First-principles data

Q: What does ωB97M-V//PBE0-D3(BJ) give for the gas-phase reaction Zn(OtBu)2 + NH3 → Zn(NH2)(OtBu) + tBuOH (remark: not checked against measurements)?
A: The ΔH(298 K) of reaction is 17.6 kJ mol⁻¹, the Gibbs energy change on reaction at 298 K and 1 bar is 8 kJ mol⁻¹, the Gibbs energy change on reaction at 500 K and 1 bar is -1 kJ mol⁻¹ and the Gibbs energy change on reaction at 700 K and 1 bar is -11 kJ mol⁻¹.

Task: estimate the CCSD(T)//PBE0-D3(BJ) result for the gas-phase reaction Si2Cl6 + H2O → Si(SiCl3)Cl2(OH) + HCl.
Answer: ΔH(298 K) of reaction -15.7 kJ mol⁻¹

Task: estimate the r²SCAN+rVV10//PBE0-D3(BJ) result for the gas-phase reaction CH3CHCCCH2 → CH2CCCH + CH3 (remark: not checked against measurements).
Answer: enthalpy change for the reaction at 298 K 322.9 kJ mol⁻¹

Q: What does ωB97M(2)//PBE0-D3(BJ) give for the gas-phase reaction Ti(N(CH3)2)3Cp → Ti(N(CH3)2)2Cp + N(CH3)2 (remark: not checked against measurements)?
A: The enthalpy change for the reaction at 298 K is 290.5 kJ mol⁻¹.

Q: What does CCSD(T)//ωB97X-D3(BJ) give for the ligand redistribution AlCl3(g) + SiH2I2(g) → AlCl2I(g) + SiH2ClI(g) (remark: not checked against measurements)?
A: The molar reaction enthalpy Δ_rH at T = 298 K is -0.7 kJ mol⁻¹.

Task: estimate the r²SCAN-D4//ωB97X-D3(BJ) result for the gas-phase ligand exchange AlH(CH3)2 + AlH(CH3)2 → AlH2(CH3) + Al(CH3)3 (remark: not checked against measurements).
Answer: molar reaction enthalpy Δ_rH at T = 298 K 0.8 kJ mol⁻¹

Q: What does optB88-vdW//PBE0-D3(BJ) give for the gas-phase reaction Sc(MeCp)3 → Sc(cyclo[C(CH2)CHCHCHCH])(MeCp) + MeCpH (MeCpH: 1-methylcyclopentadiene) (remark: not checked against measurements)?
A: The enthalpy change for the reaction at 298 K is 188.6 kJ mol⁻¹.

Q: What does r²SCAN-D4//PBE0-D3(BJ) give for the gas-phase reaction Mo(iPr-amd)3 + H2 → MoH(iPr-amd)2 + HiPr-amd (iPr-amd: N,N'-diisopropylacetamidinato) (remark: not checked against measurements)?
A: The ΔH(298 K) of reaction is 167.1 kJ mol⁻¹.

Q: What does CCSD(T)//PBE0-D3(BJ) give for the gas-phase reaction ReO3(OiPr) → ReO3H + Me2CO (remark: not checked against measurements)?
A: The ΔH(298 K) of reaction is 128.0 kJ mol⁻¹.

Task: estimate the ωB97M-V//PBE0-D3(BJ) result for the gas-phase reaction InH2(OEt) → InH2(OH) + C2H4 (remark: not checked against measurements).
Answer: ΔH(298 K) of reaction 51.2 kJ mol⁻¹, Gibbs energy change on reaction at 298 K and 1 bar 8 kJ mol⁻¹, Gibbs energy change on reaction at 500 K and 1 bar -22 kJ mol⁻¹ and Gibbs energy change on reaction at 700 K and 1 bar -52 kJ mol⁻¹

Q: What does PBE0-D3(BJ) give for the gas-phase reaction CHCCCH → CHCCC + H?
A: The enthalpy change for the reaction at 298 K is 533.8 kJ mol⁻¹ and the reaction entropy at 298 K and 1 bar is 133 J/(mol K).

Task: estimate the ωB97M-V//ωB97X-D3(BJ) result for the gas-phase insertion MoOF4 + SiH2 → MoO(SiH2F)F3 (remark: this method missed its lab check on transition metals' reaction enthalpies).
Answer: molar reaction enthalpy Δ_rH at T = 298 K -259.2 kJ mol⁻¹, reaction Gibbs energy Δ_rG at 100 °C and 1 bar -209.2 kJ mol⁻¹, reaction Gibbs energy Δ_rG at 200 °C and 1 bar -195.3 kJ mol⁻¹, reaction Gibbs energy Δ_rG at 300 °C and 1 bar -181.4 kJ mol⁻¹ and reaction Gibbs energy Δ_rG at 400 °C and 1 bar -167.6 kJ mol⁻¹

Q: What does CCSD(T)//PBE0-D3(BJ) give for the gas-phase reaction cyclo[C(CH2CH3)(SiCl3)CHCHCHCH] → EtCp + SiCl3 (remark: not checked against measurements)?
A: The enthalpy change for the reaction at 298 K is 307.9 kJ mol⁻¹.

Task: estimate the ωB97M(2)//PBE0-D3(BJ) result for the gas-phase reaction Y(OMe)3 + H2O → Y(OH)(OMe)2 + MeOH (remark: not checked against measurements).
Answer: ΔH(298 K) of reaction 5.2 kJ mol⁻¹

Q: What does r²SCAN-D4//ωB97X-D3(BJ) give for the gas-phase ligand exchange IrF6 + AlH(CH3)2 → IrHF5 + Al(CH3)2F (remark: not checked against measurements; strong spin-orbit coupling is left out)?
A: The molar reaction enthalpy Δ_rH at T = 298 K is -192.0 kJ mol⁻¹.

Task: estimate the CCSD(T)//PBE0-D3(BJ) result for the gas-phase reaction ZnH(iBu) → Zn + isobutane (remark: not checked against measurements).
Answer: ΔH(298 K) of reaction -26.6 kJ mol⁻¹

Task: estimate the ωB97M(2)//PBE0-D3(BJ) result for the gas-phase reaction BiPh3 + NH3 → BiPh2(NH2) + C6H6 (remark: not checked against measurements).
Answer: ΔH(298 K) of reaction 3.4 kJ mol⁻¹

Q: What does ωB97M-V//PBE0-D3(BJ) give for the gas-phase reaction Sn(OEt)4 + NH3 → Sn(NH2)(OEt)3 + EtOH (remark: not checked against measurements)?
A: The ΔH(298 K) of reaction is 23.2 kJ mol⁻¹, the Gibbs energy change on reaction at 298 K and 1 bar is 12 kJ mol⁻¹, the Gibbs energy change on reaction at 500 K and 1 bar is 2 kJ mol⁻¹ and the Gibbs energy change on reaction at 700 K and 1 bar is -9 kJ mol⁻¹.

Task: estimate the PW6B95-D3(BJ)//ωB97X-D3(BJ) result for gas-phase silyl group transfer between Ta(CH3)3Cl2 and Si2H6 producing Ta(SiH3)(CH3)3Cl and SiH3Cl (remark: not checked against measurements).
Answer: molar reaction enthalpy Δ_rH at T = 298 K 91.0 kJ mol⁻¹

Q: What does PBE0-D3(BJ) give for the gas-phase reaction Ge(NEt2)4 + HF → GeF(NEt2)3 + HNEt2 (remark: not checked against measurements)?
A: The ΔH(298 K) of reaction is -70.2 kJ mol⁻¹ and the reaction entropy at 298 K and 1 bar is 64 J/(mol K).

Task: estimate the r²SCAN-D4//ωB97X-D3(BJ) result for the homogeneous gas-phase protolytic reaction between TiCl4 and N2H4 producing Ti(NH2NH)Cl3 and HCl (remark: the same calculation in ωB97M-V missed its lab check on transition metals' reaction enthalpies).
Answer: molar reaction enthalpy Δ_rH at T = 298 K 3.7 kJ mol⁻¹

Task: estimate the PBE0-D3(BJ)//ωB97X-D3(BJ) result for the oxidative addition CoCl2(g) + HCl(g) → CoHCl3(g) (remark: the same calculation in ωB97M-V missed its lab check on transition metals' reaction enthalpies; spin-contaminated; a species has a lower, rearranged form).
Answer: molar reaction enthalpy Δ_rH at T = 298 K 197.5 kJ mol⁻¹

Task: estimate the PBE0-D3(BJ)//ωB97X-D3(BJ) result for the gas-phase oxidative addition MoCp2 + CH4 → MoH(CH3)Cp2 (remark: the same calculation in ωB97M-V missed its lab check on transition metals' reaction enthalpies).
Answer: molar reaction enthalpy Δ_rH at T = 298 K -14.7 kJ mol⁻¹

Task: estimate the ωB97M(2)//PBE0-D3(BJ) result for the gas-phase reaction CF3CHO → CF3 + HCO (remark: not checked against measurements).
Answer: enthalpy change for the reaction at 298 K 347.0 kJ mol⁻¹